DFT results

compound & symmetry & theory & result \\
\hline
Sr$_{3}$Al$_{2}$PuO$_{9}$ & P$\bar{3}$m1 & r2SCAN & distance between the nearest aluminum and oxygen atoms 1.87 Å; distance between the nearest plutonium and oxygen atoms 2.05 Å; distance between the nearest strontium and oxygen atoms 2.63 Å \\
Hf$_{3}$Co$_{2}$Ga$_{3}$ & Cmcm & r2SCAN & distance between the nearest cobalt and gallium atoms 2.35 Å; distance between the nearest hafnium and cobalt atoms 2.63 Å \\